Task: estimate the DFT (PBEsol) result for oxygen vacancy in TiN(001)/a-Ta2O5/TiN(001) stack (+5.2 O/nm²) (interface 1, 2.0 Å from the electrode's outermost plane, site bonded to 1 Ta and 1 Ti, 8.6×10¹³ /cm²) (remark: one site in one model; only its sign was checked against measurements).
Answer: shift of the metal/oxide barrier for electrons (positive toward higher effective work function) 0.01 eV

Q: What does DFT (PBEsol) give for V_O in a monoclinic-HfO2(001) stack between TaC(001) electrodes (interface 1, 2.1 Å from the electrode's outermost plane, site bonded to 2 Hf and 1 Ta, 7.5×10¹³ /cm²) (remark: one site in one model; includes another atom's leaving its site; only its sign was checked against measurements)?
A: The shift of the metal/oxide barrier for electrons (positive toward higher effective work function) is -0.03 eV.